[DFT-HSE06] Mg4Au3Bi (R-3m): density of states within about 0.4 eV of the Fermi energy = 0.242 states/eV per atom
[DFT-r2SCAN] tetragonal Zr2RuZn (No. 123): E_form = -0.49 eV per atom
[DFT-r2SCAN] tetragonal Ga4NPAs2 (No. 121), (100) face, d_slab = 8.0 Å: work function φ = 4.57 eV
[SevenNet-0 (machine-learned potential)] cubic TaCo2In (No. 225), (110) face, d_slab = 6.4 Å: surface energy γ = 1.48 J/m²
[DFT-r2SCAN] orthorhombic Pd6Au5Al (No. 71), (001) face, d_slab = 12.4 Å: work function φ = 5.18 eV
[DFT-PBEsol] hexagonal Nb4B2SnGe (No. 187), (11-20) face, d_slab = 4.9 Å: work function φ = 3.95 eV
[DFT-PBEsol] tetragonal Ca3ZrPd4 (No. 123), (110) face, d_slab = 7.2 Å (remark: doubtful): density of states within about 0.2 eV of the Fermi energy = 0.498 states/eV per atom
[optB86b-vdW] monoclinic HfTe3 (No. 11): theoretical bandgap = 0.00 eV
[DFT-HSE06] monoclinic HfNb2TiO8 (No. 6): density of states within about 0.4 eV of the Fermi energy = 0.129 states/eV per atom
[DFT (LDA)] HfNbTa6C4 (Cm) (remark: doubtful: it includes the strain energy of another functional's geometry): E_form = -0.61 eV per atom
[DFT-PBEsol] orthorhombic Ag2S (No. 63), Hg_Ag (6-fold site), 1/16 substitution: cell parameter a = 4.532 Å, b = 7.118 Å, c = 7.437 Å, average of the 2 shortest interatomic distances from the doping site = 2.810 Å, relative change in volume per atom = 2.508 %
[DFT-r2SCAN] monoclinic In5N3P2 (No. 8), Pb_In (site 3 of 5), 1/15 substitution: density of states within about 0.4 eV of the Fermi energy = 0.102 states/eV per atom
[DFT (LDA)] full-Heusler Co2FeAl, Sn_Al, 1/8 substitution (remark: doubtful: it includes the strain energy of another functional's geometry): substitutional energy = 1.52 eV
[RS-DDH] monoclinic SrZn2F6 (No. 12): theoretical widest band gap in the vicinity of the Fermi level = 9.867 eV, theoretical HOMO-LUMO energy gap ΔEHL = 9.867 eV
[DFT-r2SCAN] monoclinic CuIn2Se3Cl (No. 8), (010) face, d_slab = 6.1 Å: E_vac − E_VBM = 5.62 eV
[DFT-r2SCAN] LaV2Si2C (P4/mmm), Pb substituting for Si, 1 in 8: density of states within about 0.4 eV of the Fermi energy = 0.626 states/eV per atom